DFT results

## Si₄O₅N₂ (amorphous), reaction Si-O + H2O → Si-OH + H-O of one molecule with one Si-O bond, before reaction, with the molecule sitting by one 1.62 Å bond taken as typical, where the attacked silicon bonds to 3 O and 1 N and the departing oxygen bridges 2 Si at 124°
r²SCAN+rVV10 results
remark: a learned potential made the glass
Si(attacked)–O(leaving) distance: 1.62 Å
Si···O separation of the attacked centre and the guest molecule's O: 3.32 Å
O–H distance (O from the molecule, H the transferred atom): 0.97 Å
d(O_leaving–H_transferred): 3.43 Å

## gas-phase reaction TaO(NEtMe)3 → TaO(NEtMe)2 + NEtMe
PBE0-D3(BJ) results
remark: not checked against measurements
bond dissociation enthalpy at 298 K: 368.9 kJ mol⁻¹
ΔrS(298 K, 1 bar): 209 J/(mol K)

## monoclinic InGaZnO₄ (indium gallium zinc oxide) [P2/m, #10], Fᵢ–F_O complex, Ga and Zn ordered in rows, charge +2, spin 1, on the O site with 2 Ga and 2 Zn at a mean 1.99 Å, about C1 symmetry, nucleus: Zn with 5 O at 1.96 to 2.13 Å, 5.05 Å from the atom with the most spin
HSE06 results
remark: the defect's images may have set the spin's place; the isotropic part lacks core polarization
isotropic hyperfine coupling constant of ⁶⁷Zn: -13.8 MHz
Zn-67 anisotropic HFCC A_dip (A∥ = A_iso + 2A_dip): 0.68 MHz

## single Ru adatom at a square-microfaceted A step of Ru(0001) whose edge has Bi in every third site
transition-state theory on r²SCAN+rVV10 with PBEsol's prefactor results
remark: this method missed its lab check on barriers; the adatom is metastable, as it's lower once it enters or rearranges the surface; functionals disagree on its spin; the slab's magnetism may be an artefact; the added element's arrangement is assumed
periphery-diffusion hopping rate per path along the foot of the step at 25 °C: 1.4e-12 s⁻¹
periphery-diffusion hopping rate per path along the foot of the step at 100 °C: 1.3e-07 s⁻¹
periphery-diffusion hopping rate per path along the foot of the step at 250 °C: 0.057 s⁻¹
periphery-diffusion hopping rate per path along the foot of the step at 400 °C: 77 s⁻¹

## zinc-blende Ge₀.₅Si₀.₅, Be_Si defect, ordered approximant, net defect charge -2 e
r2SCAN results
Be displacement from the ideal lattice site: 0.00 Å

## a-Al₂O₃ (7.2 OH/nm²), full inhibitor layer of pentanenitrile (bound by BuCN + H* → C5H10N*), 1.11 nm² slab cell, inhibitor loading 4.5 molecules/nm²
r²SCAN+rVV10 results
remark: this method missed its lab check on layers' densities and losses; one patch of a glass that a learned potential made; sensitive to the site; the slab has a lower form; this layer may not form
average ΔE of reaction per molecule: -1.16 eV
reaction energy of re-inserting the least stable molecule into the layer: -0.84 eV

## C impurity at the Σ9 (114)[11̄0] symmetric tilt grain boundary in face-centered cubic Rh, solute concentration at the boundary of 1 atom/1.23 nm²
r2SCAN results
remark: not checked against measurements; the host has moments that may be an artifact; the fracture surfaces are metastable
solute energy at the most stable free-surface site on either side of the fracture, relative to interstitial solution in bulk Rh (negative = segregates): -1.39 eV

## a-HfO₂ (6.7 OH/nm²), reaction aniline → aniline* (which only swaps a proton with the surface), 1.19 nm² periodic slab model
optB88-vdW//r²SCAN+rVV10 results
remark: r2SCAN+rVV10 missed its lab check on barriers; one patch of a glass that a learned potential made; the saddle may be that of another motion; the step only swaps a proton, and leaves the molecule whole
ΔE‡ (from the adsorbed state): 1.17 eV
energy of the transition state with respect to the separated reactants: -0.25 eV

## Si(111):H (1 H per top Si), etch step (*Si)GeH(OH)2 + HF(g) + H2O(g) → *SiH + GeHF(OH)2(g) + H2O(g) (HF breaking the last Ge-Si back bond, with H2O as the proton's relay), lateral cell size: 1.15 nm²
r²SCAN+rVV10 results
shift in the out-of-plane dipole per cell relative to the pre-step surface (positive toward vacuum, after reaction and loss of any volatile product): 0.03 e Å

## monoclinic ordered Hf₀.₅Zr₀.₅O₂ [Pc, #7], Hᵢ–C_O complex, ordered alloy, lowest-energy configuration for each charge state
HSE06 results
remark: not checked against measurements
change in defect formation energy at -1.5% volumetric strain under hydrostatic deformation, charge state +1, Fermi level at the VBM: 129 meV
change in defect formation energy at +1.5% volumetric strain under hydrostatic deformation, charge state +1, Fermi level at the VBM: -132 meV
change in defect formation energy at -2% biaxial strain in the (001) plane for charge state +1, with the Fermi level at the VBM: 181 meV
change in defect formation energy at +2% biaxial strain in the (001) plane for charge state +1, with the Fermi level at the VBM: -186 meV
change in defect formation energy at -1% strain under uniaxial stress along [100], charge state +1, Fermi level at the VBM: -9 meV
change in defect formation energy at +1% strain under uniaxial stress along [100], charge state +1, Fermi level at the VBM: 8 meV

## the gas-phase dissociative ionization e⁻ + Hf(CF3)Cl3 → HfCl3⁺ + CF3 + 2 e⁻
B2GP-PLYP-D3(BJ)//ωB97X-D3(BJ) results
remark: not checked against measurements
thermochemical threshold at 0 K: 10.89 eV

## β-phase Si₃N₄ (0001) surface with areal densities of 6.0 NH₂/nm² and 6.0 NH/nm², band of the antisymmetric Mo-F stretch of F bonded to Mo (mixed with the wag of NH2 bonded to Si; motion of the slab's own bonds; 5 modes per cell) at the reacting site before the step N-MoF5* + NH3 → N-MoF4(NH2)* + HF (earlier: MoF6 binds at N-H and loses F as HF; one surface proton had also moved), slab model with a cell area of 1.5 nm²
r²SCAN+rVV10 results
remark: such values missed their lab check in r2SCAN+rVV10; less sure, as it couples to atoms that were held
intensity-weighted band center in the harmonic approximation: 549 cm^-1
harmonic vibrational frequency upon H-to-D isotopic substitution: 521 cm^-1

## wurtzite-type Al₀.₇₅Sc₀.₂₅N with gadolinium substituted on 16.7% of the cation sites, 0 GPa, one Al₂₈Sc₁₂Gd₈N₄₈ quasirandom supercell, spatially uniform +P to −P switching through P6_3/mmc
r²SCAN+rVV10 results
remark: 4f levels left out
transition-state volume per cation: 23.97 Å3
lattice parameter ratio c/a of the transition-state structure: 1.275
theoretical band gap (at the transition state): 1.57 eV

## third transition state in the aqueous cleavage of the Ge-Cl bond of Ge(OH)3-Cl by H3PO4, 3 further explicit waters, etchant at 1 mol/L, associative path; at this point: Ge-Cl breaks and H transfer
B3LYP-D4/C-PCM results
Ge-Cl bond distance (bond to the leaving group): 2.496 Å
magnitude of the imaginary frequency ν‡: 434 cm^-1

## heavily doped GaAs (F-43m) with 3.12% substitution of Ga by Si ([Si] = 6.9×10²⁰ cm⁻³), periodic charge-neutral doping, pristine r2SCAN lattice constants, SOC not included
HSE06 on r²SCAN geometries results
remark: not checked against measurements
conduction band energy at the L point with respect to the CBM in the pristine host: 0.411 eV
dopant-induced change in the L-valley offset from the conduction band edge: 0.019 eV

## one Zn atom filling a single Ir vacancy 4.4 Å beneath the Al/Ir-terminated (110) facet of IrAl
BEEF-vdW on rescaled rev-vdW-DF2 geometries results
remark: the same calculation in rev-vdW-DF2 missed its lab check on pure metals
Zn_Ir defect formation energy with chemical potentials from solid Zn and solid Ir: 2.06 eV

## amorphous In-Zn oxide (In:Zn = 1:1), O atom (bonded to 2 In and 1 Zn; 2.83 Å from the defect) at interstitial H (charge -1; as H on metal; nearest metals In at 2.0 Å, In at 2.0 Å, Zn at 2.8 Å, In at 2.9 Å and In at 3.8 Å)
HSE06 on r²SCAN geometries results
remark: such values missed their lab check; a learned potential made the glass; usually not the lowest form at this charge
C_Q (e²qQ/h) of ¹⁷O: 4.89 MHz

## 2H-tungsten(IV) selenide, Be_W defect
r²SCAN+rVV10 with HSE06 band edges results
remark: a lower state may be missing; a further charge may be stable
lowest stable charge state: -2 e

## bcc Mo(001) / bcc W(001) junction, bottom-up layer order, up to 0.3% applied strain, close-packed rows parallel
RPBE results
remark: the same calculation in r2SCAN missed its lab check; an idealized interface
W_a for W over Mo: 6.67 J/m2

## an isolated pair of neutral Mg and Rb atoms, lowest electronic state found
scalar-relativistic r²SCAN results
highest occupied molecular orbital (HOMO) energy at r = 1.1 Å: -2.58 eV
highest occupied molecular orbital (HOMO) energy at r = 1.2 Å: -2.42 eV
highest occupied molecular orbital (HOMO) energy at r = 1.3 Å: -2.35 eV
highest occupied molecular orbital (HOMO) energy at r = 1.4 Å: -2.33 eV
highest occupied molecular orbital (HOMO) energy at r = 1.5 Å: -2.35 eV
highest occupied molecular orbital (HOMO) energy at r = 1.6 Å: -2.37 eV

## splitting of adsorbed Ta(NH)Br₄ into adsorbed Ta(NH)Br₃ and one bromine adatom on the nitrogen-terminated (101̄1) plane of epsilon-phase TaN
RPBE//rev-vdW-DF2 results
transition-state energy relative to the adsorbed reactant: 0.02 eV

## anatase TiO2 with 2 Ga for Ti and 1 W for Ti in 8 formula units, lowest arrangement found, stress-free, space group Cm
HSE06 on r²SCAN+rVV10 geometries results
remark: not checked against measurements
theoretical band gap: 3.79 eV

## self-trapped-hole peroxide state (q = +2) in a-In-Ga-Zn-O with In:Ga:Zn = 2:3:1, on atoms within a few Å of an O site at the VBM, initially bonded to Zn (1.90 Å), Zn (1.92 Å) and In (2.07 Å)
HSE06 (relaxed in HSE06) results
remark: a learned potential made the glass; not checked against measurements, and a related check on crystals missed; one site in one model
effective U parameter (correlation energy): -0.60 eV

## process GeHF₂Cl(g) + e⁻ → GeHF₂(g) + Cl⁺(g) + 2e⁻
CCSD(T)//ωB97X-D3(BJ) results
remark: not checked against measurements
thermochemical threshold at 0 K: 17.07 eV

## Σ17 (410)/[001] symmetrical tilt grain boundary in fcc aluminum
PBEsol + Landauer transport results
remark: the same calculation in r2SCAN missed its lab check
RA product: 0.293 fΩ m²
⟨R⟩, average electron reflection probability: 30.9 %
ballistic Landauer conductance per unit area: 1.055 ×10¹⁵ S/m²

## SiCl on the Si-terminated (111) surface of C54-phase TiSi₂
optB88-vdW//rev-vdW-DF2 results
remark: the same calculation in rev-vdW-DF2 missed its lab check
formation energy taking SiH₄(g), HCl(g) and H₂(g) as reference states: -0.89 eV

## amorphous In-Zn oxide (In:Zn = 1:3), O atom (bonded to 4 Zn; 2.89 Å from the defect) at interstitial H (charge -1; as a hydroxyl; nearest metals Zn at 2.3 Å, Zn at 2.5 Å, Zn at 2.6 Å, In at 2.7 Å and Zn at 3.0 Å)
r2SCAN results
remark: such values missed their lab check; a learned potential made the glass; it may ionize in a larger cell; metals trap two of the electrons, and in HSE06 such forms are almost never as stable as charge +1
C_Q (e²qQ/h) of ¹⁷O: 2.53 MHz
quadrupole asymmetry parameter η: 0.53

## Σ65 (11 3 0)[001] symmetric tilt grain boundary in bcc Ta
RPBE results
remark: the same calculation in r2SCAN missed its lab check
grain boundary energy per unit area: 1.404 J/m2

## pair of neutral N and Nb atoms in vacuum, lowest electronic state found, relative to the separated-atom limit
scalar-relativistic CCSD(T) results
remark: not checked against measurements
E_int at R = 1.4 Å: -3.576 eV
E_int at R = 1.5 Å: -5.388 eV

## ZrSiO4 [I41/amd], vacancy of O, charge -1, spin 1/2, about Cs symmetry, nucleus: O with 1 Si at 1.61 Å and 2 Zr at 2.20 to 2.21 Å, 2.21 Å from the atom with the most spin, mean of 2 alike
PBEsol on HSE06 geometries results
remark: the sign means little, as η is near 1
electric quadrupole interaction constant eQV_zz/h of O-17: -2.52 MHz

## cubic Y2O3 [Ia-3], Mo on Y's site, on the 8a site with 6 O neighbours at a mean 2.28 Å
r²SCAN with HSE06 band edges results
remark: the carriers may be the host's own; a charge may not be stable
lowest stable charge state: -1 e

## wurtzite GaN [P63mc], F on N's site next to interstitial H, charge +1, C1 symmetry, local vibrational mode: the highest of 4
r2SCAN results
harmonic vibrational frequency: 1894 cm^-1
vibrational wavenumber in the harmonic approximation using a cell with 72 sites and a single k point: 1910 cm^-1
harmonic frequency with the defect's H replaced by D: 1350 cm^-1